According to r2SCAN molecular dynamics, the recoil ejection of Mo from the surface of Mo(110), with half a layer of O in threefold hollows (2×1) (kick along the outward normal to the Mo atom, which has 10 Mo-Mo and 1 Mo-O bonds to the surface and lies 1.20 Å below the highest atom, 1.12 nm² cell at 0 K, one trajectory after a recoil of 9.246 eV) has a local magnetic moment in the atomic spheres of the Mo at 122.28 fs of 4.29 μB, a local magnetic moment in the atomic spheres of the Mo at 161.28 fs of 4.48 μB, a local magnetic moment in the atomic spheres of the Mo at 206.28 fs of 4.53 μB and a local magnetic moment in the atomic spheres of the Mo at 260.28 fs of 4.54 μB.